Computed values

We ran r2SCAN meta-GGA on the (101) surface of tetragonal YPt<sub>5</sub>Al<sub>2</sub> (I4/mmm, #139) (terminated by Pt over Pt and Al and, on the other side, terminated by Pt over Al, Pt and Y) and found that its average surface energy is 1.89 J/m^2 and its isotropic part of the mean tensile surface stress is 1.8 N/m.
We ran r2SCAN with HSE06 band edges on Cl on O's site in BaPd(SO4)2 (C2/m) (site 4i at 0.36 0 0.03, in the growth that favours it most) and found that its formation energy at the VBM for charge state +1 is 0.53 eV, its formation energy at the VBM for charge state 0 is 2.55 eV and its formation energy at the VBM for charge state -1 is 4.62 eV.